Simulation summary

Task: estimate the LDA+SOC result for Nb4W (I4/m) (+1.5% biaxial strain in the (001) plane).
Answer: average DOS within approximately ±0.2 eV of the Fermi level 1.119 states/eV per atom

Q: What does PBEsol give for InMnVCl6 (P312)?
A: The average DOS within approximately ±0.2 eV of the Fermi level is 0.668 states/eV per atom, the spin polarization P close to the Fermi level is 100 %, the arithmetic mean of the Voigt and Reuss shear moduli is 9.21 GPa, the Young's modulus E in the Hill approximation is 23.75 GPa, the elastic stiffness c11 is 46.11 GPa and the elastic stiffness c12 is 19.93 GPa.